When an O atom (bonded to 1 In and 3 Zn; 3.19 Å from the defect) at an O vacancy (charge 0; the missing O was bonded to 1 In and 2 Zn; nearest metals Zn at 1.4 Å, Zn at 1.7 Å, In at 1.9 Å, Zn at 3.4 Å and Zn at 3.5 Å) in a-In-Zn-O (cation ratio In:Zn = 1:1) is calculated with HSE06 on r2SCAN geometries (remark: such values missed their lab check; a learned potential made the glass), the C_Q(¹⁷O) is -2.87 MHz.
We ran HSE06 on r2SCAN geometries on an O atom (bonded to 2 In and 1 Ga at 1.82 to 2.14 Å) in amorphous In-Ga-Zn-O (In:Ga:Zn = 3:2:1) (no defects, quench #4) (remark: such values missed their lab check; a learned potential made the glass) and found that its C_Q(¹⁷O) is 5.53 MHz.
We ran r2SCAN on an O atom (bonded to 3 Ga at 1.83 to 1.87 Å) in a-In-Ga-O (cation ratio In:Ga = 1:5) (no defects, quench #8) (remark: such values missed their lab check; a learned potential made the glass) and found that its C_Q(¹⁷O) is 5.56 MHz and its asymmetry parameter η of the electric field gradient tensor is 0.45.
We ran LAK on r2SCAN geometries on an O atom (bonded to 3 Ga; 3.32 Å from the defect) at an O vacancy holding one H (charge +1; as H on metal; the missing O was bonded to 2 Ga and 2 Zn; nearest metals Ga at 2.2 Å, Zn at 2.4 Å, Ga at 2.4 Å, Zn at 2.6 Å and Ga at 3.5 Å) in amorphous Ga-Zn oxide (Ga:Zn = 2:1) (remark: such values missed their lab check; a learned potential made the glass) and found that its C_Q(¹⁷O) is 5.26 MHz.
We ran LAK on r2SCAN geometries on an O atom (bonded to 2 In and 1 Ga; 2.96 Å from the defect) at an O vacancy (charge 0; the missing O was bonded to 3 In and 1 Zn; nearest metals In at 2.0 Å, In at 2.1 Å, Zn at 2.5 Å, In at 2.7 Å and Zn at 2.9 Å) in amorphous In-Ga-Zn oxide (In:Ga:Zn = 3:1:1) (remark: such values missed their lab check; a learned potential made the glass; it may ionize in a larger cell; the sign means little, as η is near 1) and found that its C_Q(¹⁷O) is -3.53 MHz.
We ran LAK on r2SCAN geometries on an O atom (bonded to 2 Ga and 1 Zn; 2.96 Å from the defect) at interstitial H (charge +1; as a hydroxyl; nearest metals Ga at 2.4 Å, Zn at 2.6 Å, Ga at 3.2 Å, Zn at 3.4 Å and Zn at 3.6 Å) in amorphous Ga-Zn oxide (Ga:Zn = 1:1) (remark: such values missed their lab check; a learned potential made the glass; includes a lasting rearrangement of the glass) and found that its C_Q(¹⁷O) is 4.71 MHz.
When an O atom (bonded to 2 In and 2 Zn; to 2 In and 1 Zn without the defect; 2.50 Å from the defect) at interstitial H (charge +1; as a hydroxyl; nearest metals Zn at 2.4 Å, Zn at 2.4 Å, Zn at 2.5 Å, Zn at 2.8 Å and Zn at 2.8 Å) in a-In-Zn-O (cation ratio In:Zn = 1:5) is calculated with HSE06 on r2SCAN geometries (remark: such values missed their lab check; a learned potential made the glass), the C_Q(¹⁷O) is -3.09 MHz.
When an O atom (bonded to 3 Ga; 3.31 Å from the defect) at an O vacancy holding one H (charge -1; as H on metal; the missing O was bonded to 2 Ga and 1 Zn; nearest metals Ga at 1.3 Å, Ga at 1.7 Å, Zn at 2.1 Å, Ga at 3.0 Å and Ga at 3.5 Å) in amorphous In-Ga-Zn-O (In:Ga:Zn = 1:4:1) is calculated with LAK on r2SCAN geometries (remark: such values missed their lab check; a learned potential made the glass; metals trap two of the electrons, and in HSE06 such forms are almost never as stable as charge +1), the C_Q(¹⁷O) is 5.58 MHz.
We ran HSE06 on r2SCAN geometries on an O atom (bonded to 3 Ga; 3.19 Å from the defect) at interstitial H (charge +1; as a hydroxyl; nearest metals Ga at 2.2 Å, Ga at 2.4 Å, Ga at 2.5 Å, In at 2.9 Å and Ga at 3.3 Å) in a-In-Ga-O (cation ratio In:Ga = 1:2) (remark: such values missed their lab check; a learned potential made the glass) and found that its C_Q(¹⁷O) is 4.29 MHz.
We ran r2SCAN on an O atom (bonded to 2 In and 1 Ga; 2.96 Å from the defect) at an O vacancy (charge 0; the missing O was bonded to 2 In and 1 Zn; nearest metals In at 2.0 Å, Zn at 2.3 Å, In at 2.6 Å, Zn at 2.6 Å and In at 3.0 Å) in amorphous In-Ga-Zn oxide (In:Ga:Zn = 2:1:3) (remark: such values missed their lab check; a learned potential made the glass; it may ionize in a larger cell; the sign means little, as η is near 1) and found that its C_Q(¹⁷O) is 4.96 MHz and its asymmetry parameter η of the electric field gradient tensor is 0.94.
We ran LAK on r2SCAN geometries on an O atom (bonded to 1 Ga and 3 Zn; 2.95 Å from the defect) at an O vacancy (charge 0; the missing O was bonded to 2 Ga and 1 Zn; nearest metals Zn at 1.5 Å, Ga at 1.9 Å, Ga at 2.4 Å, Zn at 3.2 Å and Zn at 3.4 Å) in a-Ga-Zn-O (cation ratio Ga:Zn = 1:2) (remark: such values missed their lab check; a learned potential made the glass) and found that its C_Q(¹⁷O) is -2.50 MHz.
When an O atom (bonded to 3 Ga at 1.87 to 2.07 Å) in a-Ga-Zn-O (cation ratio Ga:Zn = 5:1) (no defects, quench #6) is calculated with r2SCAN (remark: such values missed their lab check; a learned potential made the glass), the C_Q(¹⁷O) is 3.92 MHz and the asymmetry parameter η of the electric field gradient tensor is 0.88.
We ran r2SCAN on an O atom (bonded to 4 In; 2.93 Å from the defect) at interstitial H (charge -1; as a hydroxyl; nearest metals In at 2.3 Å, In at 2.6 Å, In at 2.7 Å, In at 2.9 Å and In at 3.0 Å) in amorphous In2O3 (a-In2O3) (remark: such values missed their lab check; a learned potential made the glass; metals trap two of the electrons, and in HSE06 such forms are almost never as stable as charge +1; includes a lasting rearrangement of the glass) and found that its C_Q(¹⁷O) is 4.66 MHz and its asymmetry parameter η of the electric field gradient tensor is 0.76.
When an O atom (neighbours Ga at 1.83 Å (which has 5 O), Ga at 1.89 Å (5 O), Zn at 1.98 Å (4 O); 2.36 Å from the defect) at an O vacancy with one H 2.3 Å away (charge -1; as H on metal; the missing O was bonded to 1 In, 2 Ga and 1 Zn; the metals nearest to the vacant site are Ga at 1.6 Å, In at 1.7 Å, Ga at 2.5 Å, Zn at 2.6 Å and In at 3.7 Å) in amorphous In-Ga-Zn-O (In:Ga:Zn = 1:2:1) is calculated with LAK on r2SCAN geometries (remark: such values missed their lab check; a learned potential made the glass; metals trap two of the electrons, and in HSE06 such forms are almost never as stable as charge +1), the C_Q(¹⁷O) is 4.30 MHz and the asymmetry parameter η of the electric field gradient tensor is 0.38.
We ran r2SCAN on an O atom (bonded to 2 In and 1 Ga; 3.50 Å from the defect) at an O vacancy holding one H (charge -1; as H on metal; the missing O was bonded to 3 In and 1 Zn; nearest metals In at 1.7 Å, Zn at 1.7 Å, In at 2.1 Å, In at 2.5 Å and Ga at 3.6 Å) in amorphous InGaZnO4 (a-InGaZnO4) (remark: such values missed their lab check; a learned potential made the glass; it may ionize in a larger cell; metals trap two of the electrons, and in HSE06 such forms are almost never as stable as charge +1) and found that its C_Q(¹⁷O) is 4.15 MHz and its asymmetry parameter η of the electric field gradient tensor is 0.49.
When an O atom (bonded to 3 In and 1 Zn; 3.72 Å from the defect) at an O vacancy (charge +2; the missing O was bonded to 1 In, 1 Ga and 2 Zn; nearest metals Zn at 1.9 Å, Zn at 2.2 Å, Ga at 2.4 Å, In at 2.6 Å and Zn at 3.1 Å) in amorphous In-Ga-Zn-O (In:Ga:Zn = 5:1:6) is calculated with HSE06 on r2SCAN geometries (remark: such values missed their lab check; a learned potential made the glass), the C_Q(¹⁷O) is 2.51 MHz.
When an O atom (bonded to 2 In and 1 Ga; 3.32 Å from the defect) at an O vacancy (charge 0; the missing O was bonded to 4 In; nearest metals In at 1.6 Å, In at 1.9 Å, In at 2.0 Å, In at 2.7 Å and In at 3.6 Å) in amorphous In-Ga-Zn-O (In:Ga:Zn = 4:1:1) is calculated with r2SCAN (remark: such values missed their lab check; a learned potential made the glass), the C_Q(¹⁷O) is 5.21 MHz and the asymmetry parameter η of the electric field gradient tensor is 0.13.
When an O atom (bonded to 3 In and 1 Ga at 2.04 to 2.34 Å) in a-In-Ga-O (cation ratio In:Ga = 2:1) (no defects, quench #5) is calculated with r2SCAN (remark: such values missed their lab check; a learned potential made the glass), the C_Q(¹⁷O) is 2.83 MHz and the asymmetry parameter η of the electric field gradient tensor is 0.60.
When an O atom (bonded to 2 In and 2 Zn; to 1 In and 2 Zn without the defect; 2.60 Å from the defect) at an O vacancy holding two H (charge 0; as two H on metals; the missing O was bonded to 2 In and 2 Zn; nearest metals In at 2.1 Å, Zn at 2.2 Å, Zn at 2.4 Å, In at 2.8 Å and Zn at 3.0 Å) in a-In-Zn-O (cation ratio In:Zn = 1:2) is calculated with LAK on r2SCAN geometries (remark: such values missed their lab check; a learned potential made the glass; includes a lasting rearrangement of the glass), the C_Q(¹⁷O) is 2.56 MHz.
When an O atom (bonded to 2 In and 2 Ga; 3.55 Å from the defect) at an O vacancy holding two H (charge 0; as two H on metals; the missing O was bonded to 2 In and 2 Ga; nearest metals Ga at 2.2 Å, Ga at 2.2 Å, In at 2.3 Å, In at 2.8 Å and In at 3.4 Å) in a-In-Ga-O (cation ratio In:Ga = 1:1) is calculated with HSE06 on r2SCAN geometries (remark: such values missed their lab check; a learned potential made the glass), the C_Q(¹⁷O) is -3.24 MHz.
We ran HSE06 on r2SCAN geometries on an O atom (bonded to 1 Ga and 3 Zn; 2.89 Å from the defect) at interstitial H (charge -1; as H on metal; nearest metals Zn at 1.7 Å, Zn at 2.0 Å, Zn at 2.4 Å, Zn at 2.5 Å and Zn at 2.9 Å) in a-Ga-Zn-O (cation ratio Ga:Zn = 1:5) (remark: such values missed their lab check; a learned potential made the glass; usually not the lowest form at this charge) and found that its C_Q(¹⁷O) is 3.32 MHz.
We ran r2SCAN on an O atom (bonded to 1 In and 2 Ga; 3.81 Å from the defect) at an O vacancy (charge +2; the missing O was bonded to 2 In and 1 Ga; nearest metals Ga at 2.0 Å, In at 2.4 Å, In at 2.4 Å, Zn at 3.1 Å and Ga at 3.3 Å) in amorphous In-Ga-Zn oxide (In:Ga:Zn = 2:1:2) (remark: such values missed their lab check; a learned potential made the glass) and found that its C_Q(¹⁷O) is 5.70 MHz and its asymmetry parameter η of the electric field gradient tensor is 0.40.
When an O atom (bonded to 1 Ga and 3 Zn at 1.86 to 2.03 Å) in amorphous In-Ga-Zn-O (In:Ga:Zn = 1:3:6) (no defects, quench #6) is calculated with HSE06 on r2SCAN geometries (remark: such values missed their lab check; a learned potential made the glass), the C_Q(¹⁷O) is 3.06 MHz.
We ran LAK on r2SCAN geometries on an O atom (bonded to 1 In and 3 Zn; 2.96 Å from the defect) at an O vacancy holding one H (charge +1; as H on metal; the missing O was bonded to 4 Zn; nearest metals Zn at 1.9 Å, Zn at 2.0 Å, Zn at 2.1 Å, Zn at 2.7 Å and Zn at 3.4 Å) in a-In-Zn-O (cation ratio In:Zn = 1:3) (remark: such values missed their lab check; a learned potential made the glass) and found that its C_Q(¹⁷O) is -1.87 MHz.
We ran LAK on r2SCAN geometries on an O atom (bonded to 3 In and 1 Zn; 3.70 Å from the defect) at interstitial H (charge +1; as a hydroxyl; nearest metals Zn at 2.4 Å, In at 2.5 Å, In at 2.6 Å, In at 2.7 Å and Zn at 2.8 Å) in a-In-Zn-O (cation ratio In:Zn = 2:1) (remark: such values missed their lab check; a learned potential made the glass) and found that its C_Q(¹⁷O) is -1.99 MHz.
When an O atom (bonded to 3 In and 1 Ga; 3.38 Å from the defect) at interstitial H (charge -1; as a hydroxyl; nearest metals Ga at 2.5 Å, In at 2.7 Å, In at 2.8 Å, In at 3.0 Å and Ga at 3.0 Å) in amorphous In-Ga-Zn-O (In:Ga:Zn = 2:3:1) is calculated with HSE06 on r2SCAN geometries (remark: such values missed their lab check; a learned potential made the glass; it may ionize in a larger cell; metals trap two of the electrons, and in HSE06 such forms are almost never as stable as charge +1), the C_Q(¹⁷O) is -3.54 MHz.
We ran r2SCAN on an O atom (bonded to 3 In at 2.04 to 2.15 Å) (the lower in coupling of 2 such) in a-In-Ga-O (cation ratio In:Ga = 3:1) (no defects, quench #6) (remark: such values missed their lab check; a learned potential made the glass; the sign means little, as η is near 1) and found that its C_Q(¹⁷O) is -4.82 MHz and its asymmetry parameter η of the electric field gradient tensor is 0.91.
When an O atom (bonded to 3 In and 1 Zn; 3.68 Å from the defect) at interstitial H (charge -1; as a hydroxyl; nearest metals In at 2.6 Å, In at 2.8 Å, In at 2.8 Å, In at 2.8 Å and In at 2.8 Å) in a-In-Zn-O (cation ratio In:Zn = 5:1) is calculated with LAK on r2SCAN geometries (remark: such values missed their lab check; a learned potential made the glass; it may ionize in a larger cell; metals trap two of the electrons, and in HSE06 such forms are almost never as stable as charge +1; includes a lasting rearrangement of the glass), the C_Q(¹⁷O) is -2.20 MHz.